Simulation summary

Lu2CAt2 [P-3m1, No. 164] by HSE06 => calculated band gap E_g 0.60 eV
RaC2O4·H2O [C2/m, No. 12] by r2SCAN shifted to the HSE06 gap => index of refraction at 589 nm along a principal axis tilted 53° from a 1.52, b-axis refractive index at 589 nm 1.64, principal refractive index at 589 nm (axis inclined 21° to c) 1.79
yttrium cobalt telluride (Y5Co2Te) [I4/mcm, No. 140] by r²SCAN => minimum Y–Co interatomic distance 2.88 angstrom, minimum Y–Te interatomic distance 3.30 angstrom
Sc2SbO [Pmmn, No. 59] by r²SCAN => reflectance at 450 nm 38 %, reflectance at 550 nm 37 %, reflectance at 633 nm 35 %, reflectance at 650 nm 36 %
cesium actinium manganese selenide (CsAcMnSe3) [Cmcm, No. 63] by r2SCAN+rVV10 shifted to the HSE06 gap => RI (long-wavelength limit) 2.16, high-frequency relative permittivity 4.66, refractive index at 589 nm 2.27, zero-frequency electronic birefringence Δn(0) 0.136, Δn(589 nm) 0.176, Abbe no. 14
intermetallic Mg4Cu2In5 [P2/m, No. 10] by r²SCAN => second-order elastic constant C11 86.0 GPa, second-order elastic constant C12 46.4 GPa, second-order elastic constant C13 38.5 GPa, second-order elastic constant C22 61.6 GPa, second-order elastic constant C23 40.2 GPa, second-order elastic constant C33 99.1 GPa
lithium chromium chloride (Li2CrCl4) [C2/c, No. 15] by HSE06 => calculated band gap E_g 3.36 eV
intermetallic Mg3Au4 [I4/mmm, No. 139] by r²SCAN => density of states at the Fermi level 0.27 per eV per atom